DFT results

RbLi₂YCl₆ (R-3, #148) by HSE06 -> theoretical smallest direct gap 6.856 eV
CdTiBr₆ (R-3, #148) by HSE06 -> theoretical smallest direct gap 2.326 eV, hole mass (harmonic mean over directions) 0.948 m_e, shear modulus (Hill average) 12.44 GPa, Young's modulus (Hill average) 31.24 GPa, elastic constant C11 33.77 GPa, elastic constant C12 9.54 GPa
alpha-dilithium oxide, uniaxially strained by +1.5% along [001] by r²SCAN -> theoretical smallest direct gap 6.088 eV
Sr₅MgO₆ (C2/m, #12), (100) biaxial strain, ε_∥ = +3%, ε_⊥ = 0 by LDA (VWN) -> theoretical smallest direct gap 2.991 eV
Li₇O₂I₃ (I4/mmm, #139), keeping the Li₇O₂Br₃ lattice by HSE06 -> theoretical smallest direct gap 5.582 eV
Zn₂STe (P3m1, #156), (11-20) biaxial strain, ε_∥ = +2.4%, ε_⊥ = 0 by HSE06 -> theoretical smallest direct gap 0.947 eV, energy relative to the unstrained cell 11.37 meV/atom, mean in-plane stress, positive in tension 2.961 GPa
CsZnAs (C2/m) by r²SCAN0 -> theoretical smallest direct gap 2.595 eV
Li4H2O2BrCl (Pm) by PBEsol+D3(BJ) -> theoretical smallest direct gap 4.133 eV
KLaSe2 (R-3m), on the lattice of RbLaSe2 by PBEsol -> theoretical smallest direct gap 2.543 eV
Mg₃Pb₃Se₅Te (P3m1, #156) by PBEsol0+SOC -> theoretical smallest direct gap 1.980 eV
NaCaAt₃ (P6₃/mmc, #194), P = 3 GPa by HSE06 -> theoretical smallest direct gap 2.299 eV
SrZn₂F₆ (C2/m, #12), (001) biaxial strain, ε_∥ = +2.4%, ε_⊥ = 0 by HSE06 -> theoretical smallest direct gap 7.107 eV
ZrSnSSe₃ (Cm, #8) by r²SCAN+rVV10 -> theoretical smallest direct gap 1.280 eV
LaScIn₂N₄ (C2/m, #12) by HSE06 -> theoretical smallest direct gap 2.735 eV
MgCd4S2Se3 (R3m), -4.5% uniaxial strain along [0001] by r²SCAN+rVV10 -> theoretical smallest direct gap 1.434 eV
Sn₂GeSi (P-4m2, #115), P = 4 GPa by AM05 -> theoretical smallest direct gap 0.287 eV